First-principles data

Formula  Symmetry  Case  Functional  Remark  Result
1T-SnSe2  P-3m1  Bi substituting for Se, 1 in 18  vdW-DF  -  calculated HOMO-LUMO gap 0.000 eV
AgInZrTe3  P-1, no. 2  -  HSE06  -  calculated HOMO-LUMO gap 0.195 eV
Na3CrH6  R-3, no. 148  Mn(Cr), substituted fraction x = 1/7  HSE06  -  calculated HOMO-LUMO gap 2.683 eV; net spin magnetisation per cell 20 μ_B; largest local magnetic moment (spin contribution) 2.347 μ_B
CuSeO4  C2/c  neutral He interstitial, 36-atom cell  PBEsol  -  calculated HOMO-LUMO gap 0.604 eV
4H-germanium  P63/mmc, no. 194  Ni(Ge) (site 2 of 2), substituted fraction x = 1/32  PBEsol  -  calculated HOMO-LUMO gap 0.000 eV
ordered Si0.5Ge0.25Sn0.25  P-4m2, no. 115  -  PBEsol  -  calculated HOMO-LUMO gap 0.118 eV
ScRhZn4  F-43m, no. 216  Ti(Sc), substituted fraction x = 1/4  HSE06  doubtful: the moment doesn't fit the electron count, so bands are partly filled on this k-mesh  calculated HOMO-LUMO gap 0.000 eV; net spin magnetisation per cell 1.748 μ_B; largest local magnetic moment (spin contribution) 1.238 μ_B
TiSn4Se10  P-3m1  Sb substituting for Se (site 3 of 5), 10% Sb  HSE06+D3(BJ)  -  calculated HOMO-LUMO gap 0.000 eV